| compound | system | method | remark | result |
|---|---|---|---|---|
| pristine p(2×2)-reconstructed Si0.5Ge0.5(100) slab with tilted dimers after H adsorption at 3.3 per nm² | removal of one surface atom as GeH4(g), simulation cell with a 1.23 nm² cross-section parallel to the surface | rev-vdW-DF2//r2SCAN+rVV10 | not checked against measurements; an upper bound; one random arrangement of the alloy | energy required for removal at the least strongly held site found, any ligands being taken from the surface 4.29 eV |
| amorphous InGaZnO4 with 6.9 OH per nm² | surface Ga atom (bonded to 3 O, and to O of the adsorbate; 0.9 Å below the adsorbate-free surface's top heavy atom) beside the adsorbed product of the step O-H* + O-AlMe(OiPr)* → (O)2Al(OiPr)* + CH4 (earlier: AlMe2(OiPr) monomer binds at O-H and loses Me as CH4), coverage 0.86 per nm² | HSE06 ΔSCF on r2SCAN+rVV10 geometries | its lab check passed, but had no case like this; one small patch, and a learned potential made the glass; the surface is metastable, as it has a lower form; the product may have lower forms | Ga 2p3/2 core-level shift with respect to the substrate line 1.04 eV |
| rock salt GaN with Be on 8.33% of the cation sites and Zr on 8.33% of the cation sites | stress-free, one quasi-random Ga40Be4Zr4N48 cell | r2SCAN+rVV10 | this method missed its lab check | energy relative to the wurtzite phase 703.2 meV per formula unit |
| perovskite BaTiO3 with 4 Sr for Ba and 4 Hf for Ti in 8 formula units | one quasi-random cell, stress-free | HSE06 on r2SCAN+rVV10 geometries | not checked against measurements | total energy relative to the perovskite end members (0.5 BaTiO3 + 0.5 SrHfO3) 32.7 meV per formula unit |
| tantalum segregated at the Cu(001)∥TiN(001) coincidence interface | one impurity atom per 0.83 nm², near-coincidence match of 13:9 surface cells, in-plane rotation 33.7°, misfit accommodated by straining TiN 1.5% and 1.5% | r2SCAN | not checked against measurements; an idealized interface, with no sites tried inside the TiN | E_seg,FS (solute, bulk Cu substitutional site to Cu fracture surface, negative if bound) 0.34 eV |
| hydroxyl-terminated monoclinic HfO2 (-111) (terminal OH: 2.3 nm⁻², bridging OH: 2.3 nm⁻², H2O: 2.3 nm⁻²) | surface Hf atom (bonded to 6 O, and to N of the adsorbate; 1.9 Å below the adsorbate-free surface's top heavy atom) beside the adsorbed product of the step O-H* + SiH2(NEt2)2 → O-SiH2(NEt2)* + HNEt2, surface coverage 0.76 nm⁻² | r2SCAN+rVV10 | the product may have lower forms | minimum Hf–O bond length 2.05 Å; max. Hf-O bond distance 2.20 Å; hafnium–nitrogen bond distance to the adsorbate 2.78 Å |
| amorphous indium gallium zinc oxide with an atomic ratio of In:Ga:Zn = 3:1:2 | O atom (neighbours Zn at 1.98 Å (which has 4 O), Zn at 2.04 Å (4 O), In at 2.18 Å (5 O), In at 2.26 Å (5 O); 2.41 Å from the defect) at an O vacancy (charge +2; the missing O was bonded to 2 In and 1 Zn; nearest metals Zn at 2.2 Å, In at 2.6 Å, In at 2.6 Å, Zn at 2.9 Å and In at 3.1 Å), 1 eV broadening, energies calibrated against the measured ZnO peak | r2SCAN with half a core hole | not checked against measurements; a learned potential made the glass | O K-edge peak absorption cross section (single peak) 1.37 Mb |
| silicon-I | Sb–Si defect pair (Sb_Si–Si_i), N↑ − N↓ equivalent to 1 μB at q = +2 and 0 μB at q = +1 | r2SCAN + one-dimensional multiphonon theory with HSE06 coupling | it has rearranged away from the named sites; the pair isn't bound at some charges; other routes probably dominate; such values missed their lab check badly, and real capture can be far faster | σp(T = 300 K) for direct multiphonon capture of a hole at a defect of charge +1 2.6e-19 cm² |